Calculated properties

1. Ta2Pt3S2Se8 (P-1), Nb replacing Ta, 1-in-4 replacement: SOGGA11 N(E) within ~0.4 eV of EF 0.298 states/eV per atom
2. Co2AsTe2 (P63/mmc), two-dimensional crystal, 1-layer-thick film: rVV10 N(E) within ~0.2 eV of EF 0.613 states/eV per atom
3. α-cristobalite beryllium difluoride (P41212): HSE06 calculated maximum gap around the Fermi energy 10.32 eV, calculated HOMO-LUMO energy gap ΔEHL 10.32 eV
4. InGaAl3N5 (Cm), Si replacing Al (site 2 of 3), 1-in-9 replacement: r²SCAN a 10.55 Å, lattice constant b 3.176 Å, c-axis lattice parameter 7.864 Å, mean distance between the dopant and its 4 nearest neighbours 1.787 Å, change in average atomic volume -0.103 %
5. MgCo (Fd-3m), Mn replacing Co (site 1 of 2), 1-in-12 replacement: PBEsol (remark: doubtful) N(E) within ~0.4 eV of EF 0.980 states/eV per atom, near-EF spin polarization 14.81 %, total spin magnetic moment of the cell 0.381 Bohr magnetons, maximum local spin moment 2.313 Bohr magnetons
6. FrCrSe2 (R-3m): PBEsol hole conductivity effective mass (directional harmonic mean) 0.959 m0, G_VRH 28.79 GPa, E_Hill 72.10 GPa, C11 90.01 GPa, C12 25.16 GPa, C13 28.64 GPa
7. AgGa2Al5 (C2/m), Zn substituting for Ag, 1 in 4: r²SCAN a 7.929 Å, lattice constant b 8.130 Å, c-axis lattice parameter 5.631 Å, mean distance between the dopant and its 12 nearest neighbours 2.824 Å, change in average atomic volume -0.547 %
8. RuTlOCl4, Se replacing Cl in a sheet, 1-in-16 replacement: PBEsol a 3.647 Å, lattice constant b 6.978 Å, vertical distance between the top and bottom atoms 3.675 Å, avg. dopant–NN distance 2.398 Å, change in the in-plane area per atom -1.078 %
9. RuRhCo (I4mm), neutral Ru vacancy, 27-atom cell, chemical potentials of the pure elements: HSE06 (remark: doubtful: it includes the strain energy of another functional's geometry) energy of formation 0.70 eV
10. MgPdAuZn, slab model of the (110) surface, thickness: approx. 13 Å: r²SCAN work function 4.38 eV
11. Zr3RuFe2 (P4/mmm), (101) surface plane, t_film = 12.0 Å: r²SCAN (remark: doubtful) surface energy 2.23 J m⁻²
12. Nb4O5 (P42/nmc), vanadium replacing Nb, 1-in-16 replacement: PBEsol N(E) within ~0.4 eV of EF 0.329 states/eV per atom